Relaxed structures from a DFT study of Ga on Sn's site in free-standing monolayer SnSe (puckered)

They can include metastable forms and reference structures, such as a clean host or a free molecule. Learned potentials proposed many of the starting structures, and made any amorphous part.

A slab (GaSe50Sn49, charge +1), relaxed in HSE06:
100
Lattice="20.9809 0 0 0 22.5508 0 0 0 19" pbc="T T F"
Se 2.098 2.771 7.988
Sn 8.437 4.577 8.038
Sn 16.74 4.578 8.04
Sn 4.288 4.667 8.004
Sn 20.889 4.669 8.008
Sn 4.282 22.527 7.97
Sn 20.898 22.528 7.968
Sn 12.59 0.042 8.1
Sn 8.422 0.073 8.099
Sn 16.758 0.072 8.099
Sn 12.589 4.56 8.08
Sn 4.199 9.091 8.068
Sn 8.399 9.073 8.107
Sn 12.586 9.065 8.12
Sn 16.776 9.074 8.106
Sn 20.977 9.091 8.069
Sn 4.204 13.559 8.105
Sn 8.407 13.562 8.131
Sn 16.771 13.562 8.13
Sn 20.974 13.559 8.104
Sn 4.207 18.029 8.079
Sn 20.971 18.029 8.078
Sn 8.41 18.065 8.134
Sn 16.769 18.064 8.133
Se 6.303 2.719 8.19
Se 18.874 2.72 8.193
Se 2.097 7.225 8.238
Sn 12.588 13.557 8.151
Sn 12.59 18.104 8.158
Se 2.1 20.741 8.234
Se 10.501 2.677 8.281
Se 14.676 2.677 8.281
Se 6.289 7.188 8.281
Se 10.484 7.186 8.294
Se 14.689 7.187 8.293
Se 18.886 7.189 8.281
Se 2.098 11.687 8.298
Se 6.313 11.699 8.316
Se 10.505 11.676 8.341
Se 14.672 11.676 8.339
Se 18.865 11.699 8.316
Se 2.099 16.181 8.304
Se 6.314 16.182 8.32
Se 18.865 16.181 8.319
Se 6.31 20.712 8.316
Se 10.478 20.729 8.326
Se 14.701 20.729 8.326
Se 18.87 20.712 8.316
Se 10.501 16.222 8.368
Se 14.677 16.221 8.368
Ga 2.1 1.608 10
Se 0.103 0.567 10.686
Se 4.095 0.568 10.688
Se 0.028 4.907 10.673
Se 4.163 4.905 10.669
Se 8.357 4.899 10.72
Se 16.809 4.908 10.721
Se 4.198 9.425 10.744
Se 20.978 9.424 10.745
Se 0.005 18.445 10.742
Se 4.193 18.445 10.743
Se 12.59 0.424 10.765
Se 8.349 0.5 10.752
Se 16.831 0.5 10.752
Se 12.587 4.943 10.751
Se 8.386 9.416 10.777
Se 12.588 9.391 10.8
Se 16.79 9.418 10.776
Se -0.001 13.929 10.775
Se 4.198 13.929 10.775
Se 8.405 13.939 10.803
Se 12.589 13.939 10.822
Se 16.773 13.939 10.803
Se 8.375 18.484 10.807
Se 12.59 18.52 10.823
Se 16.803 18.484 10.806
Sn 6.342 2.509 10.864
Sn 18.842 2.503 10.866
Sn 2.097 6.805 10.898
Sn 6.242 6.785 10.949
Sn 18.931 6.788 10.95
Sn 2.099 20.304 10.919
Sn 10.491 2.313 10.957
Sn 14.689 2.313 10.957
Sn 10.489 6.805 10.956
Sn 14.683 6.808 10.955
Sn 2.098 11.297 10.966
Sn 6.29 11.296 10.983
Sn 10.482 11.275 11.007
Sn 14.693 11.277 11.005
Sn 18.887 11.297 10.982
Sn 2.099 15.794 10.979
Sn 6.294 15.797 10.991
Sn 10.496 15.804 11.032
Sn 14.682 15.804 11.032
Sn 18.884 15.797 10.99
Sn 6.3 20.295 10.983
Sn 18.879 20.295 10.983
Sn 10.494 20.386 10.998
Sn 14.686 20.386 10.998

A slab (GaSe50Sn49, charge -1), relaxed in r2SCAN+rVV10:
100
Lattice="20.8404 0 0 0 22.4615 0 0 0 19" pbc="T T F"
Sn 8.334 0.017 8.006
Sn 12.506 0.03 8.012
Sn 16.677 0.019 8.009
Sn 0.066 4.44 8.046
Sn 4.107 4.44 8.048
Sn 8.305 4.511 8.037
Sn 12.505 4.528 8.023
Sn 16.705 4.511 8.038
Sn 0.006 8.998 8.03
Sn 4.162 9.002 8.032
Sn 8.325 9.018 8.024
Sn 12.505 9.018 8.02
Sn 16.686 9.019 8.024
Sn 0.004 13.524 8.022
Sn 4.167 13.522 8.022
Sn 8.337 13.519 8.011
Sn 12.506 13.532 8.008
Sn 16.675 13.521 8.01
Sn 0.004 18.029 8.02
Sn 4.168 18.028 8.02
Sn 8.329 18.017 8.009
Sn 12.505 17.986 7.992
Sn 16.682 18.02 8.01
Sn 0.015 0.057 8.061
Sn 4.157 0.055 8.056
Se 10.421 16.124 8.246
Se 14.591 16.127 8.245
Se 6.276 20.607 8.236
Se 18.736 20.608 8.232
Se 2.086 2.594 8.29
Se 6.247 2.628 8.293
Se 18.763 2.628 8.287
Se 10.418 2.669 8.268
Se 14.593 2.668 8.269
Se 2.083 7.138 8.285
Se 6.254 7.159 8.276
Se 10.419 7.156 8.274
Se 14.593 7.158 8.273
Se 18.755 7.156 8.275
Se 2.084 11.658 8.273
Se 6.246 11.654 8.269
Se 10.42 11.66 8.264
Se 14.593 11.66 8.264
Se 18.763 11.658 8.269
Se 6.246 16.147 8.26
Se 18.765 16.15 8.261
Se 2.085 16.153 8.267
Se 2.086 20.626 8.266
Se 10.435 20.621 8.253
Se 14.577 20.62 8.254
Se 4.196 0.331 10.706
Se 20.816 0.331 10.713
Se 8.353 0.392 10.672
Se 12.504 0.417 10.672
Se 16.656 0.389 10.674
Se -0.001 4.879 10.714
Se 4.17 4.886 10.716
Se 8.333 4.904 10.694
Se 12.506 4.911 10.685
Se 16.677 4.903 10.695
Se 0 9.407 10.691
Se 4.168 9.405 10.694
Se 8.343 9.418 10.683
Se 12.506 9.416 10.678
Se 16.669 9.418 10.683
Se 0.003 13.913 10.683
Se 4.167 13.912 10.683
Se 8.329 13.907 10.671
Se 12.506 13.909 10.667
Se 16.68 13.909 10.671
Se -0.001 18.403 10.68
Se 4.17 18.404 10.679
Se 8.343 18.377 10.663
Se 12.504 18.361 10.655
Se 16.668 18.38 10.664
Sn 10.412 2.273 10.928
Sn 14.595 2.271 10.929
Sn 6.219 6.747 10.94
Sn 18.794 6.743 10.939
Sn 10.406 6.766 10.936
Sn 14.604 6.767 10.935
Sn 2.084 11.265 10.935
Sn 6.253 11.271 10.932
Sn 10.423 11.284 10.926
Sn 14.588 11.282 10.926
Sn 18.758 11.271 10.931
Sn 2.086 15.78 10.929
Sn 6.254 15.783 10.923
Sn 10.416 15.779 10.912
Sn 14.596 15.782 10.911
Sn 18.757 15.783 10.923
Sn 10.409 20.226 10.917
Sn 14.597 20.226 10.917
Sn 2.084 20.288 10.934
Sn 6.211 20.32 10.912
Sn 18.796 20.318 10.906
Sn 6.202 2.204 10.956
Sn 18.805 2.206 10.951
Ga 2.086 2.252 11.008
Sn 2.084 6.722 10.954

A slab (GaSe50Sn49, charge -2, net moment 1 μB), relaxed in r2SCAN+rVV10:
100
Lattice="20.8404 0 0 0 22.4615 0 0 0 19" pbc="T T F"
Sn 8.313 0.024 8.02
Sn 12.509 0.028 8.013
Sn 16.699 0.03 8.027
Sn 12.509 4.535 8.037
Sn 8.295 9.022 8.049
Sn 12.508 9.019 8.032
Sn 8.306 13.519 8.021
Sn 12.508 13.527 8.013
Sn 16.706 13.522 8.026
Sn 8.305 18.022 8.017
Sn 12.509 17.972 7.983
Sn 16.706 18.026 8.023
Sn 4.144 18.053 8.049
Sn 0.021 0.087 8.103
Sn 4.139 0.085 8.101
Sn 0.08 4.468 8.097
Sn 4.084 4.464 8.092
Sn 8.287 4.522 8.061
Sn 16.725 4.528 8.066
Sn 0.022 9.02 8.08
Sn 4.141 9.017 8.078
Sn 16.717 9.027 8.053
Sn 0.018 13.543 8.059
Sn 4.144 13.539 8.056
Sn 0.018 18.055 8.054
Se 10.407 11.658 8.243
Se 14.604 11.655 8.246
Se 10.414 16.118 8.214
Se 14.598 16.116 8.216
Se 6.266 20.597 8.234
Se 10.429 20.623 8.229
Se 14.583 20.622 8.234
Se 18.741 20.595 8.241
Se 2.083 2.573 8.307
Se 6.239 2.623 8.295
Se 18.769 2.622 8.3
Se 10.414 2.676 8.255
Se 14.598 2.674 8.259
Se 2.083 7.11 8.322
Se 6.239 7.143 8.294
Se 18.77 7.139 8.298
Se 10.412 7.162 8.266
Se 14.599 7.16 8.269
Se 2.082 11.631 8.294
Se 6.229 11.637 8.275
Se 18.779 11.633 8.279
Se 2.082 16.133 8.275
Se 6.228 16.143 8.254
Se 18.779 16.139 8.259
Se 2.082 20.62 8.284
Se 12.502 18.335 10.643
Se 4.217 0.33 10.75
Se 8.371 0.373 10.685
Se 12.502 0.396 10.672
Se 16.638 0.377 10.691
Se 8.347 4.894 10.717
Se 12.503 4.893 10.7
Se 16.661 4.897 10.722
Se 4.175 9.407 10.735
Se 8.351 9.405 10.706
Se 12.502 9.406 10.687
Se 16.658 9.408 10.71
Se 20.837 9.407 10.738
Se -0.002 13.916 10.716
Se 4.172 13.914 10.713
Se 8.334 13.897 10.677
Se 12.503 13.887 10.669
Se 16.673 13.899 10.682
Se 4.175 18.407 10.707
Se 8.355 18.362 10.668
Se 16.652 18.365 10.674
Se 20.835 18.408 10.712
Se 20.796 0.332 10.751
Se 4.179 4.874 10.76
Se 20.833 4.877 10.764
Sn 10.432 2.299 10.912
Sn 14.57 2.296 10.915
Sn 10.421 6.799 10.925
Sn 14.581 6.796 10.928
Sn 6.277 11.282 10.937
Sn 10.428 11.316 10.904
Sn 14.573 11.313 10.907
Sn 18.735 11.277 10.942
Sn 2.088 15.78 10.937
Sn 6.277 15.797 10.915
Sn 10.425 15.813 10.881
Sn 14.577 15.809 10.883
Sn 18.733 15.792 10.921
Sn 10.424 20.248 10.89
Sn 14.578 20.244 10.895
Sn 2.087 20.284 10.948
Sn 6.239 20.328 10.908
Sn 18.771 20.324 10.915
Sn 6.241 2.21 10.955
Sn 18.77 2.207 10.96
Ga 2.086 2.251 11.017
Sn 2.089 6.71 10.988
Sn 6.241 6.747 10.954
Sn 18.77 6.745 10.959
Sn 2.088 11.263 10.955

A slab (GaSe50Sn49, charge +1), relaxed in HSE06:
100
Lattice="20.9809 0 0 0 22.5508 0 0 0 19" pbc="T T F"
Se 2.098 2.758 7.987
Sn 8.438 4.568 8.045
Sn 16.74 4.568 8.046
Sn 4.285 4.656 8.01
Sn 20.892 4.656 8.01
Sn 4.283 22.518 7.968
Sn 20.895 22.518 7.968
Sn 12.589 0.033 8.105
Sn 8.423 0.064 8.101
Sn 16.755 0.064 8.101
Sn 12.589 4.551 8.087
Sn 4.2 9.082 8.072
Sn 8.398 9.063 8.109
Sn 12.589 9.055 8.125
Sn 16.779 9.063 8.109
Sn 20.977 9.082 8.072
Sn 4.203 13.551 8.103
Sn 8.407 13.554 8.13
Sn 16.771 13.554 8.13
Sn 20.974 13.551 8.103
Sn 4.207 18.021 8.076
Sn 20.97 18.021 8.075
Sn 8.41 18.056 8.133
Sn 16.767 18.056 8.133
Se 6.306 2.711 8.194
Se 18.872 2.711 8.194
Se 2.098 7.216 8.238
Sn 12.589 13.546 8.15
Sn 12.589 18.097 8.159
Se 2.098 20.734 8.234
Se 10.503 2.669 8.288
Se 14.675 2.669 8.288
Se 6.29 7.179 8.284
Se 10.485 7.177 8.298
Se 14.693 7.177 8.298
Se 18.888 7.178 8.285
Se 2.098 11.678 8.298
Se 6.312 11.691 8.315
Se 10.504 11.666 8.342
Se 14.673 11.666 8.342
Se 18.866 11.691 8.315
Se 2.098 16.175 8.303
Se 6.312 16.173 8.319
Se 18.865 16.173 8.319
Se 6.311 20.704 8.317
Se 10.479 20.719 8.33
Se 14.699 20.719 8.33
Se 18.867 20.704 8.317
Se 10.501 16.212 8.369
Se 14.677 16.212 8.369
Ga 2.098 1.593 10
Se 0.1 0.557 10.686
Se 4.096 0.557 10.686
Se 0.032 4.901 10.673
Se 4.164 4.901 10.673
Se 8.359 4.891 10.727
Se 16.818 4.891 10.727
Se 4.199 9.418 10.747
Se 20.978 9.418 10.747
Se 0.005 18.437 10.739
Se 4.191 18.437 10.74
Se 12.589 0.413 10.771
Se 8.35 0.491 10.754
Se 16.827 0.491 10.754
Se 12.589 4.937 10.758
Se 8.385 9.41 10.779
Se 12.589 9.38 10.805
Se 16.792 9.41 10.779
Se 0 13.921 10.773
Se 4.196 13.921 10.773
Se 8.404 13.929 10.803
Se 12.589 13.929 10.821
Se 16.773 13.929 10.803
Se 8.373 18.473 10.806
Se 12.589 18.507 10.826
Se 16.804 18.473 10.806
Sn 6.343 2.499 10.868
Sn 18.834 2.499 10.868
Sn 2.098 6.8 10.899
Sn 2.098 20.296 10.918
Sn 10.49 2.303 10.964
Sn 14.687 2.303 10.964
Sn 6.242 6.778 10.954
Sn 10.493 6.799 10.961
Sn 14.685 6.799 10.961
Sn 18.935 6.778 10.954
Sn 2.098 11.291 10.966
Sn 6.291 11.29 10.983
Sn 10.483 11.268 11.008
Sn 14.694 11.268 11.008
Sn 18.887 11.29 10.983
Sn 2.098 15.787 10.978
Sn 6.294 15.789 10.989
Sn 10.496 15.794 11.032
Sn 14.681 15.794 11.032
Sn 18.883 15.789 10.989
Sn 6.3 20.285 10.984
Sn 18.877 20.285 10.984
Sn 10.492 20.374 11.002
Sn 14.685 20.374 11.002

A slab (GaSe50Sn49, net moment 1 μB), relaxed in HSE06:
100
Lattice="20.9809 0 0 0 22.5508 0 0 0 19" pbc="T T F"
Sn 0.004 0.012 8.026
Sn 4.193 0.012 8.025
Se 2.098 2.679 8.05
Sn 4.208 4.55 8.011
Sn 20.97 4.55 8.011
Sn 8.39 0.03 8.074
Sn 12.589 0.024 8.084
Sn 16.788 0.031 8.075
Sn 8.394 4.535 8.06
Sn 12.589 4.537 8.082
Sn 16.783 4.535 8.06
Sn 12.589 9.045 8.111
Sn -0.002 9.055 8.084
Sn 4.198 9.055 8.084
Sn 8.392 9.051 8.109
Sn 16.785 9.051 8.11
Sn 4.2 13.556 8.112
Sn 8.4 13.559 8.126
Sn 12.589 13.561 8.141
Sn 16.777 13.559 8.126
Sn 20.977 13.556 8.113
Sn 4.201 18.046 8.081
Sn 20.976 18.046 8.082
Sn 8.394 18.072 8.115
Sn 12.589 18.084 8.126
Sn 16.784 18.072 8.116
Se 6.291 2.661 8.219
Se 18.887 2.662 8.219
Se 2.098 7.183 8.248
Se 2.098 20.687 8.233
Se 10.49 2.661 8.262
Se 14.688 2.661 8.262
Se 6.293 7.179 8.273
Se 10.488 7.172 8.284
Se 14.689 7.172 8.284
Se 18.884 7.179 8.273
Se 2.098 11.686 8.298
Se 6.304 11.687 8.307
Se 10.5 11.683 8.323
Se 14.678 11.683 8.324
Se 18.874 11.687 8.308
Se 2.098 16.179 8.289
Se 6.305 16.183 8.303
Se 10.491 16.207 8.325
Se 14.687 16.207 8.326
Se 18.872 16.183 8.304
Se 6.286 20.703 8.264
Se 10.487 20.704 8.286
Se 14.691 20.705 8.287
Se 18.891 20.703 8.265
Ga 2.099 2.053 10.449
Se 8.36 0.426 10.732
Se 12.589 0.414 10.745
Se 16.817 0.427 10.733
Se 0.098 0.486 10.691
Se 4.1 0.485 10.69
Se 0.033 4.858 10.686
Se 4.163 4.858 10.685
Se 8.373 4.897 10.728
Se 12.588 4.909 10.748
Se 16.804 4.897 10.728
Se 0.002 18.448 10.741
Se 4.194 18.448 10.74
Se 0.002 9.415 10.753
Se 4.195 9.415 10.753
Se 8.389 9.412 10.776
Se 12.589 9.403 10.781
Se 16.788 9.412 10.777
Se 0 13.937 10.777
Se 4.197 13.937 10.777
Se 8.397 13.94 10.791
Se 16.78 13.94 10.792
Se 12.589 13.95 10.806
Se 8.373 18.481 10.778
Se 12.589 18.482 10.787
Se 16.805 18.481 10.779
Sn 6.248 2.324 10.89
Sn 10.473 2.282 10.929
Sn 14.704 2.282 10.929
Sn 18.929 2.325 10.89
Sn 2.098 6.74 10.905
Sn 6.246 6.742 10.93
Sn 18.931 6.742 10.931
Sn 10.479 6.773 10.944
Sn 14.698 6.773 10.944
Sn 2.098 20.325 10.909
Sn 6.282 20.336 10.93
Sn 18.896 20.336 10.931
Sn 2.098 11.285 10.96
Sn 6.289 11.285 10.969
Sn 10.486 11.277 10.984
Sn 14.691 11.277 10.985
Sn 18.888 11.285 10.97
Sn 2.098 15.811 10.958
Sn 6.293 15.809 10.969
Sn 10.49 15.817 10.988
Sn 14.687 15.817 10.989
Sn 18.884 15.809 10.97
Sn 10.486 20.357 10.955
Sn 14.692 20.357 10.956

A slab (GaSe50Sn49, net moment 1 μB), relaxed in HSE06:
100
Lattice="20.9809 0 0 0 22.5508 0 0 0 19" pbc="T T F"
Se 2.077 2.652 7.838
Sn 20.965 4.541 7.905
Se 6.389 7.327 7.899
Sn 8.458 9.161 7.901
Sn 4.241 22.522 7.882
Sn 0.061 0.149 8.046
Sn 8.366 4.502 7.954
Sn 12.571 4.556 8.013
Sn 16.753 4.551 8.003
Sn 4.178 9.046 7.957
Sn 12.584 9.049 7.975
Sn 16.768 9.102 7.998
Sn 4.198 13.576 8.019
Sn 8.41 13.601 8.013
Sn 4.193 18.065 8.028
Sn 8.403 0.048 8.066
Sn 12.603 0.043 8.065
Sn 16.816 0.064 8.089
Se 10.494 7.185 8.133
Sn 0.067 8.983 8.083
Sn 0.009 13.555 8.053
Sn 12.615 13.636 8.062
Sn 16.819 13.556 8.066
Sn 8.414 18.09 8.054
Sn 12.634 18.116 8.098
Sn 16.828 18.128 8.12
Sn 20.974 18.087 8.055
Se 10.477 2.659 8.21
Se 14.674 2.672 8.223
Se 18.865 2.673 8.194
Se 14.68 7.183 8.188
Se 18.85 7.23 8.176
Se 18.915 11.647 8.239
Se 2.1 11.703 8.22
Se 6.304 11.716 8.172
Se 14.688 11.732 8.228
Se 10.534 11.766 8.215
Se 2.086 16.207 8.237
Se 6.303 16.217 8.229
Se 2.094 20.736 8.196
Se 6.318 20.68 8.208
Se 6.258 2.662 8.29
Se 2.161 7.055 8.336
Se 10.522 16.238 8.263
Se 14.745 16.248 8.289
Se 18.881 16.219 8.282
Se 10.492 20.718 8.256
Se 14.703 20.733 8.294
Se 18.938 20.789 8.338
Sn 4.253 4.63 8.632
Ga 2.262 2.056 10.169
Se 4.12 0.445 10.549
Sn 6.075 6.614 10.465
Se 20.822 4.927 10.584
Se 8.323 4.987 10.594
Se 4.247 9.417 10.621
Se 8.385 9.41 10.584
Se 12.574 9.428 10.644
Se 8.387 0.396 10.731
Se 12.571 0.451 10.727
Se 16.809 0.477 10.742
Se 0.275 0.741 10.721
Se 12.547 4.95 10.669
Se 16.76 4.931 10.667
Se 0.043 9.381 10.737
Se 16.765 9.446 10.669
Se 0.011 13.929 10.72
Se 4.205 13.941 10.687
Se 16.811 13.924 10.734
Se 8.405 13.959 10.682
Se 12.614 13.976 10.735
Se 0.016 18.464 10.718
Se 4.192 18.458 10.691
Se 8.387 18.474 10.726
Sn 18.819 6.844 10.84
Sn 10.426 6.853 10.803
Sn 6.302 11.285 10.836
Se 12.614 18.483 10.762
Se 16.826 18.513 10.797
Sn 6.272 2.27 10.941
Sn 10.472 2.309 10.879
Sn 14.689 2.328 10.896
Sn 18.904 2.428 10.873
Sn 14.637 6.815 10.853
Sn 2.151 11.262 10.878
Sn 10.456 11.283 10.866
Sn 14.666 11.312 10.883
Sn 18.908 11.268 10.901
Sn 2.107 15.807 10.901
Sn 6.301 15.81 10.892
Sn 10.502 15.827 10.921
Sn 14.718 15.815 10.946
Sn 18.908 15.798 10.94
Sn 2.119 20.347 10.872
Sn 6.304 20.312 10.874
Sn 10.502 20.353 10.924
Sn 2 6.537 10.996
Sn 18.908 20.336 10.975
Sn 14.704 20.38 10.957
Se 3.343 3.979 11.162

A slab (GaSe50Sn49, charge -1), relaxed in HSE06:
100
Lattice="20.9809 0 0 0 22.5508 0 0 0 19" pbc="T T F"
Sn 8.391 0.013 8.05
Sn 16.786 0.013 8.05
Sn 12.589 18.046 8.027
Sn 12.589 0.027 8.051
Sn 0.014 0.065 8.12
Sn 4.183 0.065 8.12
Sn 0.06 4.461 8.085
Sn 4.137 4.461 8.086
Sn 8.362 4.529 8.08
Sn 16.816 4.529 8.08
Sn 12.589 4.554 8.068
Sn 0.009 9.033 8.079
Sn 4.188 9.033 8.079
Sn 8.377 9.058 8.073
Sn 12.589 9.058 8.065
Sn 16.801 9.058 8.073
Sn 0.005 13.577 8.07
Sn 4.192 13.577 8.07
Sn 8.388 13.571 8.055
Sn 12.589 13.586 8.054
Sn 16.79 13.571 8.055
Sn 0.002 18.107 8.069
Sn 4.194 18.107 8.069
Sn 8.383 18.09 8.051
Sn 16.794 18.09 8.051
Se 2.098 2.61 8.224
Se 10.489 2.683 8.242
Se 14.689 2.683 8.242
Se 6.282 11.696 8.249
Se 10.484 11.702 8.239
Se 14.693 11.702 8.239
Se 18.895 11.696 8.249
Se 2.098 16.221 8.243
Se 6.282 16.215 8.235
Se 10.488 16.181 8.211
Se 14.69 16.181 8.211
Se 18.895 16.215 8.235
Se 6.317 20.691 8.212
Se 10.506 20.698 8.222
Se 14.671 20.698 8.222
Se 18.86 20.691 8.212
Se 6.292 2.635 8.265
Se 18.886 2.635 8.265
Se 2.098 7.157 8.271
Se 6.293 7.186 8.261
Se 10.486 7.188 8.251
Se 14.691 7.188 8.251
Se 18.884 7.186 8.261
Se 2.098 11.703 8.257
Se 2.098 20.716 8.251
Se 8.42 0.385 10.715
Se 12.589 0.418 10.71
Se 16.758 0.385 10.715
Se 8.39 4.924 10.736
Se 12.589 4.932 10.729
Se 16.787 4.924 10.736
Se 0.003 9.442 10.739
Se 4.194 9.442 10.739
Se 8.395 9.456 10.732
Se 12.589 9.454 10.722
Se 16.782 9.456 10.732
Se 0.003 13.97 10.729
Se 4.193 13.97 10.729
Se 8.382 13.96 10.713
Se 12.589 13.96 10.71
Se 16.796 13.96 10.713
Se 8.406 18.444 10.703
Se 12.589 18.421 10.689
Se 16.771 18.444 10.703
Se 0 18.48 10.728
Se 4.197 18.48 10.728
Se 4.251 0.32 10.769
Se 20.926 0.32 10.769
Se 4.199 4.897 10.757
Se 20.979 4.897 10.757
Sn 6.262 2.208 10.929
Sn 18.915 2.208 10.929
Sn 10.488 2.281 10.9
Sn 14.689 2.281 10.9
Sn 2.098 6.743 10.937
Sn 6.262 6.77 10.922
Sn 10.477 6.798 10.912
Sn 14.701 6.798 10.912
Sn 18.915 6.77 10.922
Sn 2.098 11.311 10.917
Sn 6.29 11.317 10.911
Sn 10.491 11.331 10.902
Sn 14.686 11.331 10.902
Sn 18.887 11.317 10.911
Sn 2.098 15.849 10.903
Sn 6.296 15.848 10.897
Sn 10.484 15.846 10.88
Sn 14.694 15.846 10.88
Sn 18.881 15.848 10.897
Sn 10.484 20.297 10.885
Sn 14.693 20.298 10.885
Sn 2.098 20.368 10.914
Sn 6.256 20.406 10.888
Sn 18.922 20.406 10.888
Ga 2.098 2.304 10.973

A slab (GaSe50Sn49, charge +1), relaxed in rev-vdW-DF2:
100
Lattice="21.3365 0 0 0 21.9672 0 0 0 19" pbc="T T F"
Se 2.101 2.535 7.831
Sn 4.336 21.957 7.996
Sn 21.267 4.541 8.075
Sn 0.044 0.13 8.206
Sn 8.568 0.099 8.229
Sn 4.227 4.453 8.229
Sn 8.551 4.507 8.222
Sn 17.042 4.491 8.207
Sn 17.049 8.908 8.236
Sn 21.332 8.89 8.233
Sn 4.274 17.624 8.226
Sn 21.331 17.653 8.249
Sn 12.816 0.087 8.269
Sn 17.08 0.097 8.267
Se 6.403 2.573 8.31
Se 19.196 2.569 8.298
Sn 12.812 4.477 8.251
Se 2.134 6.936 8.338
Se 19.165 6.973 8.316
Sn 4.248 8.882 8.253
Sn 8.531 8.868 8.311
Sn 12.813 8.892 8.276
Sn 0.003 13.267 8.27
Sn 4.267 13.268 8.274
Sn 8.511 13.272 8.3
Sn 12.789 13.276 8.34
Sn 17.082 13.283 8.303
Sn 8.559 17.649 8.275
Sn 12.804 17.687 8.321
Sn 17.074 17.671 8.334
Se 2.134 20.122 8.292
Se 6.431 20.088 8.319
Se 14.93 2.531 8.374
Se 10.663 2.556 8.379
Se 6.346 6.9 8.41
Se 14.93 6.948 8.387
Se 10.672 6.964 8.397
Se 2.124 11.335 8.387
Se 6.409 11.335 8.425
Se 10.629 11.285 8.434
Se 19.201 11.326 8.403
Se 14.905 11.37 8.423
Se 2.127 15.714 8.388
Se 6.412 15.709 8.401
Se 19.175 15.732 8.418
Se 10.669 20.108 8.401
Se 14.948 20.132 8.43
Se 10.685 15.738 8.457
Se 14.932 15.713 8.46
Se 19.253 20.157 8.474
Ga 2.397 2.093 10.217
Se 4.191 0.428 10.709
Se 21.274 4.755 10.795
Se 8.511 0.367 10.939
Se 0.403 0.772 10.901
Se 3.656 4.123 10.948
Se 17.084 4.719 10.929
Se 8.533 4.78 10.948
Se 4.261 17.941 10.933
Se 12.795 0.354 10.985
Se 17.123 0.385 10.971
Sn 6.393 2.326 11.019
Sn 19.252 2.402 11.019
Se 12.819 4.73 10.967
Sn 2.044 6.575 11.039
Sn 19.212 6.688 11.038
Se 0.01 9.092 10.955
Se 12.807 9.144 11.004
Se 17.066 9.138 10.953
Se 4.247 9.151 10.966
Se -0.002 13.533 10.985
Se 4.259 13.519 10.991
Se 8.532 13.544 11.015
Se 17.074 13.531 11.025
Se 0.013 17.934 10.961
Se 8.504 17.949 10.994
Se 12.816 17.958 11.033
Sn 6.419 19.85 11.039
Sn 2.165 19.898 11.026
Sn 10.676 2.286 11.093
Sn 14.973 2.284 11.095
Sn 10.724 6.671 11.109
Sn 14.96 6.664 11.095
Sn 6.564 6.824 11.1
Se 8.432 9.024 11.059
Sn 19.222 11.046 11.113
Sn 2.13 11.069 11.105
Sn 6.327 11.082 11.14
Sn 10.735 11.089 11.128
Sn 14.974 11.071 11.135
Se 12.754 13.494 11.068
Sn 2.128 15.471 11.107
Sn 6.398 15.466 11.121
Sn 19.23 15.47 11.135
Se 17.093 17.953 11.061
Sn 10.682 19.889 11.122
Sn 14.935 19.911 11.147
Sn 14.941 15.438 11.163
Sn 10.647 15.47 11.169
Sn 19.195 19.831 11.165

A slab (GaSe50Sn49, net moment 1 μB), relaxed in rev-vdW-DF2:
100
Lattice="21.3365 0 0 0 21.9672 0 0 0 19" pbc="T T F"
Se 2.133 2.545 7.959
Sn 0.019 0.088 8.099
Sn 4.25 0.087 8.1
Sn 8.532 0.087 8.148
Sn 17.072 0.088 8.149
Sn 0.009 4.462 8.067
Sn 4.259 4.46 8.066
Sn 8.532 4.477 8.139
Sn 17.073 4.477 8.14
Sn 12.802 0.083 8.174
Se 6.403 2.537 8.22
Se 19.201 2.538 8.22
Sn 12.802 4.486 8.169
Se 2.134 6.948 8.235
Sn 0.003 8.881 8.154
Sn 4.265 8.881 8.154
Sn 8.527 8.875 8.203
Sn 12.802 8.879 8.193
Sn 17.077 8.875 8.203
Sn 4.272 13.273 8.195
Sn 8.536 13.279 8.207
Sn 17.068 13.278 8.207
Sn 21.332 13.273 8.195
Sn 4.27 17.654 8.158
Sn 8.531 17.672 8.212
Sn 12.802 17.679 8.21
Sn 17.073 17.672 8.213
Sn 21.334 17.653 8.158
Se 2.133 20.098 8.235
Se 19.212 20.122 8.249
Se 10.669 2.548 8.263
Se 14.935 2.548 8.263
Se 6.394 6.94 8.257
Se 10.665 6.945 8.28
Se 14.939 6.945 8.28
Se 19.209 6.939 8.255
Se 2.134 11.337 8.286
Se 6.41 11.34 8.302
Se 10.676 11.332 8.327
Se 14.927 11.332 8.326
Se 19.194 11.34 8.302
Sn 12.802 13.276 8.25
Se 2.134 15.718 8.281
Se 6.413 15.716 8.302
Se 10.666 15.736 8.329
Se 14.938 15.736 8.33
Se 19.19 15.716 8.301
Se 6.393 20.121 8.25
Se 10.67 20.113 8.291
Se 14.935 20.114 8.291
Ga 2.133 2.209 10.515
Se 0.114 0.441 10.808
Se 4.153 0.44 10.809
Se 0.084 4.639 10.795
Se 4.183 4.639 10.795
Se 8.516 0.352 10.859
Se 12.802 0.358 10.885
Se 17.089 0.353 10.86
Sn 6.353 2.286 10.938
Sn 19.253 2.287 10.939
Se 8.509 4.732 10.855
Se 12.802 4.738 10.881
Se 17.094 4.733 10.855
Sn 2.133 6.622 10.943
Se 0.001 9.124 10.871
Se 4.266 9.125 10.87
Se 8.516 9.112 10.917
Se 12.801 9.118 10.912
Se 17.087 9.111 10.917
Se 0.004 13.532 10.906
Se 4.263 13.532 10.906
Se 8.536 13.533 10.921
Se 17.068 13.533 10.921
Se 0 17.929 10.865
Se 4.267 17.929 10.865
Se 12.803 17.943 10.922
Se 8.5 17.962 10.922
Se 17.105 17.963 10.922
Sn 10.652 2.285 10.976
Sn 14.952 2.285 10.976
Sn 6.32 6.598 10.956
Sn 19.283 6.6 10.955
Sn 10.653 6.663 10.99
Sn 14.952 6.663 10.99
Sn 10.651 11.044 11.036
Sn 14.951 11.043 11.035
Sn 2.134 11.056 10.997
Sn 6.389 11.059 11.014
Sn 19.215 11.058 11.014
Se 12.802 13.543 10.959
Sn 2.133 15.477 10.999
Sn 6.395 15.472 11.018
Sn 10.666 15.474 11.041
Sn 14.938 15.474 11.041
Sn 19.208 15.472 11.018
Sn 2.134 19.889 10.958
Sn 6.367 19.899 10.963
Sn 10.658 19.883 11.008
Sn 14.947 19.884 11.009
Sn 19.238 19.901 10.961
